Calculated properties

Lu₂PtGa (Fm-3m) | r2SCAN | crystallographic density Dx: 12.50 g/cm³ | ΔE vs. competing phases: 72 meV per atom | atomisation energy per atom: 5.26 eV atom⁻¹ | density of states at the Fermi energy: 0.48 per eV per atom
Li₂SrCdAs₂ (P-3m1) | r²SCAN+rVV10 | crystallographic density Dx: 4.96 g/cm³ | ΔE vs. competing phases: 39 meV per atom | atomisation energy per atom: 2.97 eV atom⁻¹